Calculated properties

Calculations on a Si dangling bond (backed by three Si) with added OH near the interface of SiO2 on Si0.75Ge0.25(001) strained to Si (0.8 angstroms inside the Si$_{0.75}$Ge$_{0.25}$ from interface 2) with HSE06 (remark: one site in one model; the site was built around H, so may be tight; a lower structure may be missing; its depth differs with its charge; not checked against measurements) yield a passivation reaction energy (negative if exothermic) exchanging atoms with O2 molecules and H2 molecules (Fermi level at mid-gap of Si0.75Ge0.25) of -4.04 eV and a passivation reaction energy (negative if exothermic) from H2O, releasing 1/2 H2 (Fermi level at mid-gap of Si0.75Ge0.25) of -1.42 eV.
Calculations on a Ge dangling bond (backed by two Ge and one Si) with added OH near the interface of SiO2 on relaxed Si0.25Ge0.75(001) (0.5 angstroms inside the Si$_{0.25}$Ge$_{0.75}$ from interface 2) with r2SCAN (remark: one site in one model; the site was built around H, so may be tight; a lower structure may be missing; not checked against measurements) yield a passivation reaction energy (negative if exothermic) exchanging atoms with O2 molecules and H2 molecules (Fermi level at mid-gap of Si0.25Ge0.75) of -3.22 eV and a passivation reaction energy (negative if exothermic) from H2O, releasing 1/2 H2 (Fermi level at mid-gap of Si0.25Ge0.75) of -0.74 eV.
Calculations on an In dangling bond (backed by two As and one O) with added OH near the interface of Al2O3 on In-terminated InAs(001) (0.5 Å from interface 2 on the InAs side, bottom cation-terminated InAs(001) surface in contact with Al$_2$O$_3$) with HSE06 (remark: one site in one model; a nearby site is lower; a lower state of another sort isn't counted; the site was built around H, so may be tight; a lower structure may be missing; the passivant also bonds to other atoms; not checked against measurements) yield a passivation reaction energy (negative if exothermic) exchanging atoms with O2 molecules and H2 molecules (Fermi level at mid-gap of InAs) of -2.64 eV and a passivation reaction energy (negative if exothermic) from H2O, releasing 1/2 H2 (Fermi level at mid-gap of InAs) of -0.03 eV.